Simulation summary

trigonal Sn2NiF6 [#147], (10-10) surface plane, 10.1 Å thick; PBEsol; E_surf 0.32 J m-2
orthorhombic BiCoO3 (bismuth cobaltate) [#62], (0 0 1) surface plane, 10.6 Å thick; LDA (remark: doubtful: it includes the strain energy of another functional's geometry); E_surf 1.09 J m-2
ZnO [F-43m], P substituting for O, 1 in 16; PBEsol; net μ_spin per cell 1 μB; maximum spin magnetic moment on a single atom 0.252 μB
w-boron nitride [#186], Cl replacing N (ClN), 1 in every 36 substituted; r²SCAN; cell parameter a 2.562 Å; lattice constant c 4.248 Å; avg. dopant–NN distance (4 neighbors) 1.852 Å; ΔV_atom/V_atom 2.369 %